Simulation summary

Q: What does DFT-HSE06 give for Ga on Al's site next to Mg on Al's site in θ-Al2O3 (C2/m) (charge 0, spin 1/2, on the Al site with 4 O at a mean 1.77 Å and the Al site with 6 O at a mean 1.93 Å, about C1 symmetry) (remark: HSE06, which gave the structure, may spread the hole too far)?
A: The net spin on all the Al atoms is -0.01 electrons, the net spin on all the Ga atoms is 0.00 electrons, the net spin on all the Mg atoms is 0.00 electrons and the net spin on all the O atoms is 1.02 electrons.